- TaWMo4P6 (Pmm2), -0.8% biaxial strain in the (010) plane: DFT-PBEsol average DOS within approximately ±0.4 eV of the Fermi level 0.392 states/eV per atom, E<sub>strained</sub> − E<sub>unstrained</sub> 2.265 meV per atom, avg. in-plane stress (+ = tension) -3.137 GPa
- Ge<sub>6</sub>Nb<sub>5</sub>Ta<sub>5</sub> (Cm), sheared by +2.4% between the [010] and [100] axes: DFT-PBEsol average DOS within approximately ±0.4 eV of the Fermi level 0.399 states/eV per atom, E<sub>strained</sub> − E<sub>unstrained</sub> 4.158 meV per atom, shear stress τ 3.360 GPa
- AlHf<sub>2</sub>N<sub>3</sub>Ti<sub>2</sub> (P6<sub>3</sub>/mmc), +2% equibiaxial strain in (0001), other strain components zero: DFT (r2SCAN) average DOS within approximately ±0.4 eV of the Fermi level 0.297 states/eV per atom, avg. in-plane stress (+ = tension) 8.901 GPa
- Ti8Si5Ge3 (C2/m): optB88-vdW (remark: doubtful: the average over energy may be far from the value at the Fermi level itself, and can even change the other way) average DOS within approximately ±0.4 eV of the Fermi level 0.586 states/eV per atom
- CTa (P6<sub>3</sub>mc): revPBE average DOS within approximately ±0.4 eV of the Fermi level 0.412 states/eV per atom
- Al<sub>4</sub>In<sub>2</sub>N<sub>5</sub>Sb (P3m1), +2% equibiaxial strain in (0001), other strain components zero: r2SCAN+rVV10 average DOS within approximately ±0.4 eV of the Fermi level 0.110 states/eV per atom
- Si<sub>8</sub>VW<sub>3</sub> (P2/m): DFT (r2SCAN) average DOS within approximately ±0.4 eV of the Fermi level 0.232 states/eV per atom
- MoS<sub>8</sub>Ta<sub>2</sub>Ti (Pmm2), biaxially strained by +1% in the (010) plane: r2SCAN+D3(BJ) average DOS within approximately ±0.4 eV of the Fermi level 0.571 states/eV per atom, E<sub>strained</sub> − E<sub>unstrained</sub> 2.784 meV per atom, avg. in-plane stress (+ = tension) 2.474 GPa
- Hf5ZrN6 (C2/m), -3% biaxial strain in the (001) plane, other dimensions held: DFT-PBE average DOS within approximately ±0.4 eV of the Fermi level 0.276 states/eV per atom
- Al<sub>2</sub>C<sub>2</sub>Hf<sub>3</sub>Ti (P-3m1), biaxially strained by -0.75% in the (0001) plane: DFT (r2SCAN) average DOS within approximately ±0.4 eV of the Fermi level 0.316 states/eV per atom, E<sub>strained</sub> − E<sub>unstrained</sub> 1.987 meV per atom, avg. in-plane stress (+ = tension) -2.676 GPa
- AlMg (P4/mmm): DFT-PBEsol average DOS within approximately ±0.4 eV of the Fermi level 0.407 states/eV per atom
- Co<sub>9</sub>S<sub>8</sub> (Fm-3m), biaxially strained by +2% in the (001) plane: DFT-PBEsol average DOS within approximately ±0.4 eV of the Fermi level 0.437 states/eV per atom, E<sub>strained</sub> − E<sub>unstrained</sub> 8.667 meV per atom, avg. in-plane stress (+ = tension) 5.210 GPa
- NbO<sub>8</sub>Zr<sub>3</sub> (P-4m2): DFT-PBE (remark: doubtful) average DOS within approximately ±0.4 eV of the Fermi level 0.255 states/eV per atom
- Ta2ZrCN2 (Cm), on the lattice of Ta2NbCN2: DFT-PBE average DOS within approximately ±0.4 eV of the Fermi level 0.401 states/eV per atom
- Zr5TiN6 (C2/m), +1.5% uniaxial strain along [001]: DFT-PBEsol average DOS within approximately ±0.4 eV of the Fermi level 0.361 states/eV per atom, E<sub>strained</sub> − E<sub>unstrained</sub> 2.734 meV per atom, uniaxial normal stress (compression negative) 5.289 GPa
- AuCdGa4 (Pmn21): DFT-PBEsol (remark: doubtful: the average over energy may be far from the value at the Fermi level itself, and can even change the other way) average DOS within approximately ±0.4 eV of the Fermi level 0.326 states/eV per atom
- TaNb3W4Mo4 (Cm), -3% uniaxial strain along [100]: DFT-PBE (remark: doubtful: the k-mesh, or the interpolation on it, may be too coarse) average DOS within approximately ±0.4 eV of the Fermi level 0.561 states/eV per atom
- Hf<sub>2</sub>Mo<sub>3</sub>N<sub>6</sub>W (P3m1), at 6 gigapascals: DFT-PBEsol average DOS within approximately ±0.4 eV of the Fermi level 0.379 states/eV per atom
- Ti2AlN3 (P63mc), on the lattice of In2AlN3: DFT-PBEsol average DOS within approximately ±0.4 eV of the Fermi level 0.572 states/eV per atom
- Nb4S3Te5 (Pm): vdW-DF-cx average DOS within approximately ±0.4 eV of the Fermi level 0.595 states/eV per atom
- Ti3Mo3C2N4 (P-3m1), +3.6% shear strain between [11-20] and [1-100]: DFT-PBE average DOS within approximately ±0.4 eV of the Fermi level 0.460 states/eV per atom
- C<sub>6</sub>Nb<sub>5</sub>Ta (R32), at 3 gigapascals: DFT (LDA) average DOS within approximately ±0.4 eV of the Fermi level 0.754 states/eV per atom
- Pt2Ni6GeSi7 (Pm), at 5 GPa: DFT-PBE average DOS within approximately ±0.4 eV of the Fermi level 0.293 states/eV per atom
- NbCr2RuCN (Pm), +2% biaxial strain in the (001) plane, other dimensions held: DFT-PBE average DOS within approximately ±0.4 eV of the Fermi level 0.730 states/eV per atom, E<sub>strained</sub> − E<sub>unstrained</sub> 13.98 meV per atom, avg. in-plane stress (+ = tension) 9.418 GPa